Calculated properties

formula; case; theory; remark; log10 of an upper bound on the high-pressure rate constant in s⁻¹ (200 °C); log10 of an upper bound on the high-pressure rate constant in s⁻¹ (300 °C); log10 of an upper bound on the high-pressure rate constant in s⁻¹ (400 °C)
the gas-phase reaction ZnH(NEt2) → Zn(NEt2) + H; -; a collision-limit estimate on ωB97M(2)//PBE0-D3(BJ); not checked against measurements; -21.4; -14.7; -10.0
gas-phase reaction Rh(EtCp)(chd) → Rh(chd) + EtCp; chd: 1,3-cyclohexadiene; a collision-limit estimate on CCSD(T)//PBE0-D3(BJ); "not checked against measurements; a structure keeps a stray imaginary mode"; -30.9; -21.8; -15.4
gas-phase reaction Ta(SiMe3)F4 → TaF4 + SiMe3; -; a collision-limit estimate on PBE0-D3(BJ); not checked against measurements; -7.1; -2.6; 0.6
gas-phase reaction TeFCl → TeCl + F; -; a collision-limit estimate on ωB97M-V//PBE0-D3(BJ); "not checked against measurements; spin-orbit coupling is treated only roughly"; -21.8; -15.2; -10.6
gas-phase reaction Ag(Me-amd) → Ag + Me-amd; Me-amd: N,N'-dimethylacetamidinato; a collision-limit estimate on PBE0-D3(BJ); not checked against measurements; -2.6; 0.7; 3.0
gas-phase reaction InMe2(CF3) → InMe2 + CF3; -; a collision-limit estimate on ωB97M(2)//PBE0-D3(BJ); not checked against measurements; -12.5; -7.2; -3.5
gas-phase reaction SnH2F2 → SnH2F + F; -; a collision-limit estimate on PBE0-D3(BJ); not checked against measurements; -35.5; -26.3; -19.8
gas-phase reaction [Be(NEtMe)2]2 → 2 Be(NEtMe)2; -; a collision-limit estimate on ωB97M(2)//PBE0-D3(BJ); not checked against measurements; -2.8; 1.3; 4.3
gas-phase reaction PMe2 → PMe + Me; -; a collision-limit estimate on r²SCAN-D4//PBE0-D3(BJ); not checked against measurements; -12.0; -6.9; -3.3
gas-phase reaction GaF2(OH) → GaF(OH) + F; -; a collision-limit estimate on PBE0-D3(BJ); not checked against measurements; -37.3; -27.8; -21.2
the gas-phase reaction Fe(CO)4(PH3) → Fe(CO)4 + PH3; -; a collision-limit estimate on ωB97M-V//PBE0-D3(BJ); "not checked against measurements; unsure, as CCSD(T) disagrees; a ground state's spin is unsure"; 6.5; 8.8; 10.3
gas-phase reaction [Ge(OH)2]2 → 2 Ge(OH)2; -; a collision-limit estimate on r²SCAN-D4//PBE0-D3(BJ); not checked against measurements; 8.2; 10.0; 11.2
gas-phase reaction Sn(iPr-fmd)2 → Sn(iPr-fmd) + iPr-fmd; iPr-fmd: N,N'-diisopropylformamidinato; a collision-limit estimate on ωB97M-V//PBE0-D3(BJ); not checked against measurements; -12.8; -6.8; -2.6
gas-phase reaction La(hfac)3 → La(hfac)2 + hfac; hfac: hexafluoroacetylacetonato; a collision-limit estimate on PBE0-D3(BJ); not checked against measurements; -27.5; -19.0; -12.9
the gas-phase reaction ZnCl(StBu) → ZnCl + StBu; -; a collision-limit estimate on ωB97M(2)//PBE0-D3(BJ); not checked against measurements; -18.6; -12.2; -7.6
gas-phase reaction SnMe3(acac) → SnMe3 + acac; acac: acetylacetonato; a collision-limit estimate on ωB97M(2)//PBE0-D3(BJ); not checked against measurements; -15.9; -9.7; -5.3
gas-phase reaction BiCl2(NEt2) → BiCl2 + NEt2; -; a collision-limit estimate on CCSD(T)//PBE0-D3(BJ); not checked against measurements; -2.0; 1.8; 4.4
the gas-phase reaction GaCl2(O2CH) → GaCl2 + O2CH; -; a collision-limit estimate on PBE0-D3(BJ); not checked against measurements; -26.1; -18.1; -12.5
the gas-phase reaction InCl2 → InCl + Cl; -; a collision-limit estimate on ωB97M-V//PBE0-D3(BJ); not checked against measurements; -5.3; -1.7; 0.8
the gas-phase reaction P(NCO)3 → P(NCO)2 + NCO; -; a collision-limit estimate on CCSD(T)//PBE0-D3(BJ); not checked against measurements; -20.1; -13.2; -8.4
gas-phase reaction [InMe2(NH2)]2 → 2 InMe2(NH2); -; a collision-limit estimate on CCSD(T)//PBE0-D3(BJ); not checked against measurements; -2.2; 1.8; 4.7
gas-phase reaction Zn(SiH3)Cl → ZnCl + SiH3; -; a collision-limit estimate on r²SCAN-D4//PBE0-D3(BJ); not checked against measurements; -13.6; -8.1; -4.3
gas-phase reaction Si(nPr)Cl3 → Si(nPr)Cl2 + Cl; -; a collision-limit estimate on PBE0-D3(BJ); not checked against measurements; -33.0; -24.3; -18.1
gas-phase reaction LaCl3(NHMe2) → LaCl3 + HNMe2; -; a collision-limit estimate on r²SCAN-D4//PBE0-D3(BJ); not checked against measurements; 4.2; 6.7; 8.4
gas-phase reaction [Zn(OEt)2]2 → 2 Zn(OEt)2; -; a collision-limit estimate on PBE0-D3(BJ); not checked against measurements; 1.3; 4.5; 6.7
gas-phase reaction ScCl2(NEtMe) → ScCl2 + NEtMe; -; a collision-limit estimate on ωB97M-V//PBE0-D3(BJ); not checked against measurements; -20.8; -13.8; -8.9
the gas-phase reaction AlMe3(NHMe2) → AlMe3 + HNMe2; -; a collision-limit estimate on r²SCAN-D4//PBE0-D3(BJ); not checked against measurements; 5.9; 8.0; 9.5
gas-phase reaction GaF3(NH3) → GaF3 + NH3; -; a collision-limit estimate on ωB97M(2)//PBE0-D3(BJ); not checked against measurements; 0.3; 3.2; 5.2
the gas-phase reaction [Al(SH)3]2 → 2 Al(SH)3; -; a collision-limit estimate on ωB97M-V//PBE0-D3(BJ); not checked against measurements; 3.7; 6.4; 8.3
gas-phase reaction ZnCl(hmds) → ZnCl + hmds; hmds: bis(trimethylsilyl)amido; a collision-limit estimate on ωB97M(2)//PBE0-D3(BJ); not checked against measurements; -24.0; -16.4; -11.1
gas-phase reaction NbI2 → NbI + I; -; a collision-limit estimate on PBE0-D3(BJ); not checked against measurements; -21.5; -14.9; -10.4
gas-phase reaction Ge(NMe2)(OH)3 → Ge(NMe2)(OH)2 + OH; -; a collision-limit estimate on ωB97M(2)//PBE0-D3(BJ); not checked against measurements; -30.0; -21.6; -15.7